Computed values

compound, symmetry, system, theory, result, expt.
γ-Si3N4, Fd-3m, -, HSE06+BSE, reflectance at 589 nm 15.32 %; refractive index at 589 nm 2.286, Si3N4 (amorphous): refractive index = 2.02 (at 633 nm)
NiAuAl4, P3m1, -, r2SCAN, reflectance at 589 nm 70.29 %; refractive index at 589 nm 2.614; extinction coefficient at 589 nm 4.705; refractive index at 193 nm 0.722; extinction coefficient at 193 nm 2.132, -
CuThPO, P4/nmm, "(110) in-plane biaxial strain of +2%, no out-of-plane cell relaxation", r2SCAN, reflectance at 589 nm 41.84 %; refractive index at 589 nm 4.216; extinction coefficient at 589 nm 1.337; refractive index at 193 nm 2.246; extinction coefficient at 193 nm 1.903, -
CsCl-type TiNi, -, at p = 4 GPa, r2SCAN-L, reflectance at 589 nm 36.53 %; refractive index at 589 nm 3.426; extinction coefficient at 589 nm 1.415; refractive index at 193 nm 1.062; extinction coefficient at 193 nm 1.790, -
FePtSe, P-3m1, -, rSCAN, reflectance at 589 nm 42.01 %; refractive index at 589 nm 2.585; extinction coefficient at 589 nm 2.231; refractive index at 193 nm 1.750; extinction coefficient at 193 nm 1.773, -
H4Pb2CuO4Br2, P4mm, -, r2SCAN, reflectance at 589 nm 13.31 %; refractive index at 589 nm 2.149; extinction coefficient at 589 nm 0.006; refractive index at 193 nm 2.132; extinction coefficient at 193 nm 1.313, -
lanthanum indium copper telluride (LaInCu2Te4), P2/m, -, PBEsol, reflectance at 589 nm 40.28 %; refractive index at 589 nm 3.994; extinction coefficient at 589 nm 1.345; refractive index at 193 nm 1.344; extinction coefficient at 193 nm 2.044, -
Sc4AlInSi4, P4/m, -, mBEEF, reflectance at 589 nm 52.32 %; refractive index at 589 nm 3.837; extinction coefficient at 589 nm 2.965; refractive index at 193 nm 1.582; extinction coefficient at 193 nm 2.430, -